With r2SCAN molecular dynamics, we obtain for the recoil ejection of Cl from the surface of HCl-modified Si(100) (1.7 HCl nm⁻² added to the bare p(2×2) buckled-dimer surface) (kick along the outward normal to the Cl atom, which has 1 Cl-Si bond to the surface and is outermost, 1.18 nm² cell at 0 K) (remark: this method missed its lab check on differences between elements' cohesive energies) an E<sub>th</sub> for recoil ejection of 4.94 eV and a minimum recoil energy for ejection over the removal energy at frozen geometry of 1.20. With r2SCAN molecular dynamics, we obtain for the recoil ejection of SiF from the surface of rearranged form of amorphous Si3N4 with F and NH (kick along the outward normal to the group SiF as a whole, which has 3 Si-N bonds to the surface and whose Si lies 1.49 Å below the highest atom, 1.16 nm² cell at 0 K) (remark: not checked against measurements; a learned potential made the glass; the threshold for a recoil of one of its atoms alone could be quite different) an E<sub>th</sub> for recoil ejection of 16.1 eV and a minimum recoil energy for ejection over the removal energy at frozen geometry of 1.31. With r2SCAN molecular dynamics, we obtain for the recoil ejection of O from the surface of α-cristobalite SiO<sub>2</sub>(101) with 4.9 × 10¹⁴ F atoms/cm² (kick 25° from the outward normal at a random open azimuth to the O atom, which has 2 O-Si bonds to the surface and lies 1.42 Å below the highest atom, 1.63 nm² cell at 0 K) (remark: not checked against measurements) an E<sub>th</sub> for recoil ejection of 13.5 eV and a minimum recoil energy for ejection over the removal energy at frozen geometry of 1.42. Calculations on the recoil ejection of W from the surface of clean (110)-oriented tungsten surface (kick along the outward normal to the W atom, which has 10 W-W bonds to the surface and is outermost, 0.85 nm² cell at 0 K) with r2SCAN molecular dynamics (remark: this method missed its lab check on differences between elements' cohesive energies; the free atom's calculated spin isn't the real one's) yield an E<sub>th</sub> for recoil ejection of 10.7 eV and a minimum recoil energy for ejection over the removal energy at frozen geometry of 1.05.